Computed values

rhodium aluminide (Pm-3m), Mg randomly substituted for Al, 12% of Al sites, equivalent to 6.1 per 100 total lattice sites, no thermal vibrations, isotropic average; LDA + Kubo-Greenwood on PBEsol geometries (remark: over 15% unsure, as the sampled cells differ; the extrapolation to zero broadening is over 20% unsure; the cells have too few levels near the Fermi level for a sure extrapolation; may be somewhat high, as the method gives the perfect crystal a resistivity too); ρ0: 4.5 uOhm cm; concentration-normalised residual resistivity of the defects: 0.73 μΩ cm per % of sites
TiSi2 (Fddd), randomly placed Hf atoms on Ti sites, 6.2 per 100 lattice sites, or 19% of the Ti sites, atoms at rest, averaged over directions; PBEsol + Kubo-Greenwood (remark: over 15% unsure, as the sampled cells differ; the extrapolation to zero broadening is over 20% unsure; unreliable and perhaps mostly an artifact, as the method gives even the perfect crystal a sizable resistivity); ρ0: 3.6 uOhm cm; concentration-normalised residual resistivity of the defects: 0.58 μΩ cm per % of sites